Calculated properties

pilsenite (Bi4Te3) [R-3m], Ag substituting for Bi (6-fold site), 1 in 16 / HSE06 / calculated electronic gap between occupied and empty levels: 0.000 eV
orthorhombic barium magnesium silicide (BaMgSi) [No. 62], neutral antisite magnesium on the barium sublattice, 24-atom cell / optB88-vdW / calculated electronic gap between occupied and empty levels: 0.000 eV
orthorhombic La$_{5}$Rh$_{2}$Bi intermetallic [No. 69], neutral bismuth self-interstitial, 32-atom cell / BEEF-vdW / calculated electronic gap between occupied and empty levels: 0.000 eV
silver cobalt chloride (AgCoCl$_{3}$), neutral vacant silver site in a sheet, 20-atom cell / PBEsol (remark: not the ground state) / calculated electronic gap between occupied and empty levels: 0.000 eV
In6P2As3Sb [P1], neutral As-on-In antisite (site 6 of 6), 24-atom cell / r2SCAN / calculated electronic gap between occupied and empty levels: 0.000 eV
triclinic As2 In6 P1 Sb3 [No. 1], indium-site lead (site 5 of 6), 1 in 12 / HSE06 / calculated electronic gap between occupied and empty levels: 0.000 eV
Tl2BiAsTe4 [P2/m] / optPBE-vdW / calculated electronic gap between occupied and empty levels: 0.138 eV
rhombohedral Al6 C3 N2 [No. 166], carbon-site silicon (4-fold site), 1 in 12 / PBEsol+D3(BJ) / calculated electronic gap between occupied and empty levels: 0.000 eV